DFT results

hydroxylated wurtzite ZnO(10-10), with 3.0 terminal OH, 3.0 bridging OH and 3.0 H2O per nm² of surface, surface O atom (bonded to H and Zn, and to Al of the adsorbate; donating an H bond to O; level with the adsorbate-free surface's top heavy atom) beside the adsorbed product of the step O-H* + AlMe2(OiPr) → O-AlMe(OiPr)* + CH4, θ = 0.75 nm⁻² / r2SCAN+rVV10 (remark: the product may have lower forms) / d_O-H 1.00 angstrom / d_O-Zn 1.97 angstrom / surface–adsorbate O–Al bond length 1.79 angstrom / donated H-bond length (H···O) 1.73 angstrom